Simulation summary

1. amorphous ternary oxide containing gallium and zinc in a mole ratio of 2 to 1, Ga atom (neighbours O at 1.84, 1.85 and 1.90 Å; H at 1.63 Å; nearest metal Ga at 3.12 Å; 1.63 Å from the defect) at an O vacancy holding one H (charge 0; as H on metal; the missing O was bonded to 3 Ga; nearest metals Ga at 1.6 Å, Ga at 1.9 Å, Ga at 2.1 Å, Ga at 3.6 Å and Ga at 3.6 Å): LAK on r2SCAN geometries (remark: not checked against measurements; a learned potential made the glass; the isotropic part lacks core polarization; this form is never the stable one in HSE06) isotropic ⁶⁹Ga hyperfine coupling 574 MHz, principal ⁶⁹Ga hyperfine value (smallest in size) 547 MHz, principal ⁶⁹Ga hyperfine value (middle in size) 549 MHz, principal ⁶⁹Ga hyperfine value (largest in size) 628 MHz
2. bare monoclinic HfO2(-111), Cl atom (bonded to Hf, and to Hf of the surface; one of 2 alike) of intact adsorbed HfCl4, coverage 0.76 per nm²: r2SCAN ΔSCF on r2SCAN+rVV10 geometries (remark: not checked against measurements; partly dissociated, with a bond stretched by over 18%) core-level Cl 2p3/2 binding-energy shift (relative to Cl bonded to Hf in gaseous HfCl4) -2.35 eV, initial-state part of the Cl 2p3/2 shift (relative to Cl bonded to Hf in gaseous HfCl4) -1.09 eV, final-state (screening) part of the Cl 2p3/2 shift (relative to Cl bonded to Hf in gaseous HfCl4) -1.26 eV
3. hexagonal La2O3 [P-3m1], vacancy of O, charge -2, spin 1, on the O site with 4 La at a mean 2.39 Å, about C3v symmetry, nucleus: La with 6 O at 2.42 to 2.81 Å, with the most spin: PBEsol on HSE06 geometries net spin on the atom (in its Voronoi cell) 0.386 electrons
4. low-density amorphous structure of InGaZnO4 at 5.53 grams per cubic centimetre, O atom (bonded to 1 Ga and 2 Zn; 3.80 Å from the defect) at interstitial H (charge -1; as a hydroxyl; nearest metals In at 2.5 Å, Ga at 2.5 Å, Ga at 2.6 Å, Zn at 2.6 Å and In at 3.1 Å): LAK on r2SCAN geometries (remark: such values missed their lab check; a learned potential made the glass; metals trap two of the electrons, and in HSE06 such forms are almost never as stable as charge +1; includes a lasting rearrangement of the glass) quadrupole coupling C_Q of ¹⁷O 5.01 MHz
5. tungsten semicarbide (W2C) [No. 162], molybdenum interstitial defect (Mo_i): r²SCAN (remark: not checked against measurements) solution energy (against bulk Mo) 5.87 eV
6. conversion of adsorbed CCHCCHO and adsorbed oxygen into adsorbed CCHCCO and adsorbed OH on Ru(10-15): rev-vdW-DF2 (remark: not checked against measurements) reaction energy (each species adsorbed separately) 0.51 eV
7. gas-phase dissociative ionization e⁻ + Sn(acac) → Sn⁺ + acac + 2 e⁻, acac: acetylacetonato: r2SCAN-D4//ωB97X-D3(BJ) (remark: not checked against measurements) thermochemical threshold energy at 0 K 10.87 eV
8. GaN (wurtzite), Y content 16.7% of cation sites, (0001) film at -1% biaxial strain, one quasi-random Ga40Y8N48 cell: r2SCAN+rVV10 (remark: not checked against measurements) electromechanical coupling kt² 3.8 %
9. amorphous 4:2:3 indium-gallium-zinc oxide, O atom (bonded to 3 In and 1 Zn at 1.87 to 2.27 Å), defect-free, quenched sample 1: r2SCAN with semicore states (remark: such values missed their lab check; a learned potential made the glass) quadrupole coupling C_Q of ¹⁷O 1.32 MHz
10. silicon-I, tin–vacancy complex (Sn_Si–v_Si), charge -1, spin 1/2, about C2h symmetry: PBEsol on HSE06 geometries (remark: sensitive to the k-mesh) net spin on all the Si atoms 0.98 electrons, net spin on all the Sn atoms 0.02 electrons
11. hydroxylated (0001) surface of wurtzite ZnO with 5.6 bridging OH groups per nm², band of the O-H stretch of OH bonded to three Zn (2 modes per cell) at the reacting site before the step O-H* + SiMe3(NMe2) → O-SiMe3* + HNMe2, 1.1 nm² cell: r2SCAN+rVV10 (remark: not checked against measurements; the slab has an unscreened polarization field) infrared intensity (per cell, field normal to the surface) 3.4 km/mol
12. the gas-phase protolysis Si(CH3)3(N(CH3)2) + CH3OH → Si(CH3)2(N(CH3)2)(OCH3) + CH4: ωB97X-D3(BJ) Si-O distance (new bond in the first product) 1.66 Å, Si-O Mayer bond order (new bond in the first product) 1.13, Hirshfeld charge on the Si in the first product 0.45 e, H-C distance (new bond in the second product) 1.10 Å, H-C Mayer bond order (new bond in the second product) 1.00
13. SiO2 on InGaZnO4 (both amorphous), mean line of the regular Si atoms inside the amorphous SiO2 in a stack: r2SCAN ΔSCF on HSE06 geometries (remark: one small model of the interface) core-level Si 2p binding energy (from the valence band maximum of amorphous InGaZnO4, calibrated to one measured line) 101.15 eV
14. an extra In atom in porous organosilicate glass (SiCOH) with two methyl groups to three Si, charge +1, mean over cells: r2SCAN+rVV10 on r2SCAN geometries (remark: not checked against measurements; the glass is a bond-switching model) barrier to migrate 10 Å from its lowest site 0.46 eV
15. wurtzite AlN co-doped with Be on 2.08% of cation sites and O on 2.08% of anion sites, stress-free, one quasi-random Al47BeN47O cell: r2SCAN+rVV10 volume per cation site 20.65 Å³, c/a ratio 1.600, mean internal parameter u 0.3811
16. w-Ga0.817Sc0.183N with a 180° domain wall on (11-20), the armchair inversion boundary, one random arrangement of 240 sites: r2SCAN on r2SCAN+rVV10 geometries (remark: not checked against measurements) wall energy 300 mJ/m², mean barrier for the wall to move one step, held flat 252 mJ/m²
17. gaseous Mg(EtCp)2, name: bis(ethylcyclopentadienyl)magnesium: PBE0-D3(BJ)//ωB97X-D3(BJ) (remark: not checked against measurements) vertical ionization energy 7.48 eV, adiabatic ionization energy 7.38 eV
18. gas-phase dissociative ionization e⁻ + TiCpMe → TiCp⁺ + CH3 + 2 e⁻: CCSD(T)//ωB97X-D3(BJ) (remark: not checked against measurements) thermochemical threshold energy at 0 K 8.63 eV
19. amorphous In-Ga-Zn oxide (In:Ga:Zn = 2:3:1), Ga atom (neighbours O at 1.79, 1.87 and 1.87 Å; H at 1.60 Å; nearest metal In at 3.04 Å; 1.6 Å from the defect) at an O vacancy holding one H (charge +1; as H on metal; the missing O was bonded to 2 In and 1 Ga; nearest metals Ga at 1.7 Å, In at 2.1 Å, In at 3.3 Å, In at 3.5 Å and Ga at 3.6 Å): r²SCAN (remark: not checked against measurements; a learned potential made the glass; without the cell's charged background, about 0.2 eV higher per unit of positive charge; with the core hole its sign may differ) initial-state Ga 1s binding-energy shift (relative to its element's mean in the defect-free film) 0.31 eV, initial-state Ga 1s binding-energy shift (relative to the same atom without the defect) 0.56 eV
20. SiHN(C(CH3)(NCH3))(CH3) on a (111)-oriented Cu surface: r2SCAN+rVV10//rev-vdW-DF2 (remark: the same calculation in rev-vdW-DF2 missed its lab check) formation energy (against CH4(g), NH3(g), SiH4(g) and H2(g)) 3.66 eV
21. clean Al-terminated NiAl(210) surface (CsCl-type structure), primitive surface cell: r²SCAN relaxation of the top interlayer spacing (negative if it contracts) 9.9 %
22. the reaction CH3C(C)(CH2)NH2* → CH3C(CH2)NH2* + C* on Mo/N-terminated β-Mo2N(001): RPBE//rev-vdW-DF2 activation barrier from the adsorbed reactant 0.85 eV
23. bare Al(111) surface, surface Al atom (bonded to 6 Al, and to F of the adsorbate; 0.4 Å above the adsorbate-free surface's top heavy atom) beside adsorbed atomic F, coverage 0.91 per nm²: RPBE ΔSCF on r2SCAN+rVV10 geometries (remark: its lab check passed, but had no case like this) core-level Al 2p3/2 binding energy (from the Fermi level, calibrated to one measured line) 72.96 eV, core-level Al 2p3/2 binding-energy shift (relative to the substrate's own line) 0.31 eV
24. amorphous ternary oxide containing indium and zinc in a mole ratio of 1 to 3, O atom (bonded to 4 Zn; 2.03 Å from the defect) at interstitial H (charge -1; as a hydroxyl; nearest metals Zn at 2.3 Å, Zn at 2.5 Å, Zn at 2.6 Å, In at 2.7 Å and Zn at 3.0 Å): LAK on r2SCAN geometries (remark: such values missed their lab check; a learned potential made the glass; it may ionize in a larger cell; metals trap two of the electrons, and in HSE06 such forms are almost never as stable as charge +1) quadrupole coupling C_Q of ¹⁷O -2.28 MHz